Computed values

AlB2-type ZrB2; DFT (PBEsol); phonon-limited resistivity at 300 K 4.8 μΩ cm; vs observed: resistivity = 9.2 μΩ cm (298 K)
Mo1 P1 [P-6m2], +1.6% uniaxial strain along [0001], other dimensions held; DFT (r2SCAN); phonon-limited resistivity at 300 K 11.9 μΩ cm